cubic barium titanate (space group Pm-3m, cubic) by r2SCAN (remark: doubtful) => hole effective mass m_h* harmonically averaged over directions 1.185 mₑ
Sb4SeS3I4 (space group Pm, monoclinic) by LDA (remark: doubtful) => hole effective mass m_h* harmonically averaged over directions 0.990 mₑ
HfZr3O8 (space group Amm2, orthorhombic) by PBE+U (remark: doubtful) => hole effective mass m_h* harmonically averaged over directions 1.292 mₑ
GaAlAsSb (space group P3m1, trigonal) by PBE => hole effective mass m_h* harmonically averaged over directions 0.138 mₑ
Pb9Cd3Se4S2Te6 (space group C2/m, monoclinic) by PBEsol => hole effective mass m_h* harmonically averaged over directions 0.221 mₑ, mixing energy relative to Pb3CdSe2Te2 and Pb3CdS2Te2 in the R-3m structure 1.767 meV per atom
YGaAlN3 (space group Cc, monoclinic) by r2SCAN+D3(BJ)-ATM => hole effective mass m_h* harmonically averaged over directions 1.226 mₑ
ScGe2NbO8 (space group I-4m2, tetragonal) by mBJ => hole effective mass m_h* harmonically averaged over directions 3.238 mₑ
Cs2Pb2Cl3Br3 (space group Amm2, orthorhombic) by PW91 => hole effective mass m_h* harmonically averaged over directions 0.282 mₑ